Computed values

| Compound | Space group | Method | Remark | Result |
|---|---|---|---|---|
| Sc2AsPO6 | R3m, No. 160 | SevenNet-0 (machine-learned potential) | - | elastic stiffness coefficient c44 17.55 GPa; max. Γ phonon freq. (computed cell) 698.8 cm^-1; enthalpy of mixing ΔH_mix from the R3m end members ScAsO3 and ScPO3 20.26 meV atom⁻¹; ν (Hill average) 0.340; polycrystalline longitudinal sound velocity 5.494 km/s; polycrystalline transverse sound velocity 2.706 km/s |
| TlKF2 | R-3m, No. 166 | PET-MAD-S 1.6 (machine-learned potential) | - | elastic stiffness coefficient c44 21.91 GPa; ν (Hill average) 0.308; polycrystalline longitudinal sound velocity 3.112 km/s; polycrystalline transverse sound velocity 1.641 km/s; θD from elastic constants 200.5 K |
| Sr2PdAl | R3m | PET-OMat-S (machine-learned potential) | - | elastic stiffness coefficient c44 8.08 GPa; ν (Hill average) 0.381; polycrystalline longitudinal sound velocity 3.673 km/s; polycrystalline transverse sound velocity 1.612 km/s; θD from elastic constants 165.9 K |
| TaCrC | P3m1, No. 156 | MACE-MPA-0 (machine-learned potential) | - | elastic stiffness coefficient c44 76.99 GPa; ν (Hill average) 0.309; polycrystalline longitudinal sound velocity 5.558 km/s; polycrystalline transverse sound velocity 2.924 km/s; θD from elastic constants 426.1 K |
| TlMgInCl6 | P312, No. 149 | PET-MAD-S 1.6 (machine-learned potential) | - | elastic stiffness coefficient c44 7.38 GPa; ν (Hill average) 0.320; polycrystalline longitudinal sound velocity 3.001 km/s; polycrystalline transverse sound velocity 1.544 km/s; θD from elastic constants 166.4 K |
| TiNb5Sb2 | P-4m2 | MACE-MPA-0 (machine-learned potential) | - | elastic stiffness coefficient c44 83.18 GPa; ν (Hill average) 0.292; polycrystalline longitudinal sound velocity 5.976 km/s; polycrystalline transverse sound velocity 3.240 km/s; θD from elastic constants 406.3 K |
| MgTiIrRh | F-43m | BEEF-vdW | - | elastic stiffness coefficient c44 92.22 GPa; polarization-averaged intraband plasma energy 1.899 eV; direction-averaged ρλ 63.17 10⁻¹⁶ Ω m²; ν (Hill average) 0.279; polycrystalline longitudinal sound velocity 5.346 km/s; polycrystalline transverse sound velocity 2.960 km/s |
| La2NiZnC | P4/mmm, No. 123 | PET-OMat-S (machine-learned potential) | - | elastic stiffness coefficient c44 31.95 GPa; ν (Hill average) 0.303; polycrystalline longitudinal sound velocity 4.446 km/s; polycrystalline transverse sound velocity 2.361 km/s; θD from elastic constants 283.9 K |
| Na3Ag3Sb2 | R-3m, No. 166 | MACE-MPA-0 (machine-learned potential) | - | elastic stiffness coefficient c44 13.18 GPa; ν (Hill average) 0.307; polycrystalline longitudinal sound velocity 3.063 km/s; polycrystalline transverse sound velocity 1.616 km/s; θD from elastic constants 179.8 K |
| BaIr2Ni | R-3m, No. 166 | MACE-MPA-0 (machine-learned potential) | - | elastic stiffness coefficient c44 9.05 GPa; ν (Hill average) 0.339 |
| CaZrSb | P4/nmm, No. 129 | PET-OMat-S (machine-learned potential) | - | elastic stiffness coefficient c44 32.74 GPa; ν (Hill average) 0.266; polycrystalline longitudinal sound velocity 4.385 km/s; polycrystalline transverse sound velocity 2.477 km/s; θD from elastic constants 273.6 K |
| Hg2Zn4SeTe5 | P3m1, No. 156 | GGA-PBEsol | - | elastic stiffness coefficient c44 17.37 GPa; ν (Hill average) 0.323; polycrystalline longitudinal sound velocity 3.343 km/s; polycrystalline transverse sound velocity 1.711 km/s; θD from elastic constants 185.6 K |
| AgCuZnGeSe4 | I-4, No. 82 | GGA-PBEsol | - | elastic stiffness coefficient c44 30.69 GPa; ν (Hill average) 0.341; polycrystalline longitudinal sound velocity 4.086 km/s; polycrystalline transverse sound velocity 2.007 km/s; θD from elastic constants 236.7 K |
| InAl4N5 | I-4, No. 82 | PET-OMAD-S (machine-learned potential) | - | elastic stiffness coefficient c44 139.2 GPa; ν (Hill average) 0.278; empirical Vickers hardness estimate 14.29 GPa; polycrystalline longitudinal sound velocity 8.479 km/s; polycrystalline transverse sound velocity 4.698 km/s; θD from elastic constants 693.6 K |
| InGa3P3Sb | P3m1 | PET-OMat-S (machine-learned potential) | - | elastic stiffness coefficient c44 26.94 GPa; ν (Hill average) 0.263; empirical Vickers hardness estimate 4.969 GPa; polycrystalline longitudinal sound velocity 4.729 km/s; polycrystalline transverse sound velocity 2.682 km/s; θD from elastic constants 305.9 K |
| Cs2AlCl5 | I4mm, No. 107 | PET-OMAD-S (machine-learned potential) | - | elastic stiffness coefficient c44 7.08 GPa; ν (Hill average) 0.297; polycrystalline longitudinal sound velocity 2.476 km/s; polycrystalline transverse sound velocity 1.331 km/s; θD from elastic constants 137.8 K |
| Mn2Bi | P4/nmm, No. 129 | HSE | not the ground state; doubtful | elastic stiffness coefficient c44 13.24 GPa; ν (Hill average) 0.313; polycrystalline longitudinal sound velocity 3.229 km/s; polycrystalline transverse sound velocity 1.683 km/s; θD from elastic constants 199.3 K |
| V4Au | I4/m, No. 87 | PET-OMAD-S (machine-learned potential) | - | elastic stiffness coefficient c44 69.06 GPa; ν (Hill average) 0.332; polycrystalline longitudinal sound velocity 5.352 km/s; polycrystalline transverse sound velocity 2.683 km/s; θD from elastic constants 375.5 K |
| ScBiS3 | R3c, No. 161 | PET-OMAD-S (machine-learned potential) | - | elastic stiffness coefficient c44 31.72 GPa; ν (Hill average) 0.329; polycrystalline longitudinal sound velocity 4.428 km/s; polycrystalline transverse sound velocity 2.238 km/s; θD from elastic constants 261.2 K |
| SrCd2Ag3 | P6/mmm, No. 191 | MACE-MPA-0 (machine-learned potential) | - | elastic stiffness coefficient c44 22.05 GPa; ν (Hill average) 0.296; polycrystalline longitudinal sound velocity 3.234 km/s; polycrystalline transverse sound velocity 1.741 km/s; θD from elastic constants 201.0 K |
| Mg2SnSe4 | I-42m, No. 121 | PET-OMat-S (machine-learned potential) | - | elastic stiffness coefficient c44 19.21 GPa; ν (Hill average) 0.292; polycrystalline longitudinal sound velocity 3.118 km/s; polycrystalline transverse sound velocity 1.690 km/s; θD from elastic constants 181.3 K |
| Mg3Mn2HgTe6 | P3m1, No. 156 | MACE-MPA-0 (machine-learned potential) | not the ground state | elastic stiffness coefficient c44 10.36 GPa; ν (Hill average) 0.346; polycrystalline longitudinal sound velocity 3.414 km/s; polycrystalline transverse sound velocity 1.657 km/s; θD from elastic constants 170.0 K |
| Ag2CdSnTe4 | I-42m, No. 121 | LDA | - | elastic stiffness coefficient c44 18.05 GPa; ν (Hill average) 0.400; polycrystalline longitudinal sound velocity 3.340 km/s; polycrystalline transverse sound velocity 1.362 km/s; θD from elastic constants 145.0 K |
| Mg2LaAg2 | I4/mmm, No. 139 | PET-OMat-S (machine-learned potential) | - | elastic stiffness coefficient c44 21.34 GPa; ν (Hill average) 0.412 |